amorphous InGaZnO4 (cooled at 270 K/ps), O atom (neighbours Ga at 1.85 Å (which has 4 O), Ga at 1.87 Å (4 O), In at 2.25 Å (3 O); 2.93 Å from the defect) at an O vacancy holding one H (charge 0; as H on metal; the missing O was bonded to 2 In and 1 Zn; nearest metals In at 1.8 Å, In at 2.0 Å, In at 2.6 Å, Ga at 3.2 Å and Ga at 3.3 Å) by HSE06 on r2SCAN geometries (remark: a learned potential made the glass; this form is never the stable one in HSE06) -> s-channel spin population in the atom's projector augmented-wave sphere 0.008 electrons, p component of the local spin magnetization in the PAW sphere 0.053 electrons